Computed values

[rev-vdW-DF2] C2H4 adlayer on Si-terminated MnP-type RhSi(011) (b < a < c), surface cell area 1.58 nm²: work function of the adsorbate-covered surface at 0.6 per nm² = 4.72 eV, mean net charge per adsorbate from Bader analysis, coverage 0.6 per nm² = -1.17 e, work function of the adsorbate-covered surface at 4.4 per nm² = 4.19 eV, mean net charge per adsorbate from Bader analysis, coverage 4.4 per nm² = -0.77 e, work function of the adsorbate-covered surface at 5.1 per nm² = 4.14 eV, mean net charge per adsorbate from Bader analysis, coverage 5.1 per nm² = -0.77 e